Computed values

bare copper(111) versus amorphous SiO₂, OH coverage 4.1 nm⁻², initial uptake of MoCl5 after the inhibitor 3-hexyne (100 Pa; a full layer wherever it stays), precursor at 10 Pa by transition-state theory on r2SCAN+rVV10 (no better than guessing on published processes) (remark: this method missed its lab check on sticking probabilities; first steps on ideal surfaces, not a film's selectivity; one patch of a glass that a learned potential made; the slab has a lower form; this approach missed its lab check on selectivity; uptake on Cu(111) is rough; uptake on SiO2 may be too low) -> lg of the substrate-to-substrate uptake rate ratio, Cu(111) divided by SiO₂, T = 250 °C 1.0